Computed values

HSE run on alpha-Al2O3 (space group R-3c), C on Al's site next to Zn on Al's site, charge +2, spin 1, about C1 symmetry finished: total aluminum spin population = -0.03 electrons, total carbon spin population = 0.00 electrons, total oxygen spin population = 2.01 electrons, total zinc spin population = 0.02 electrons
DD-PBE0 on HSE06 geometries run on wurtzite AlN, defect pair of an oxygen-for-nitrogen substitution and a titanium-for-aluminum substitution (ON–TiAl), charge state -1, total spin 3/2, approximate point group C1 finished: total aluminum spin population = 0.56 electrons, total nitrogen spin population = 0.41 electrons, total oxygen spin population = 0.13 electrons, total titanium spin population = 1.90 electrons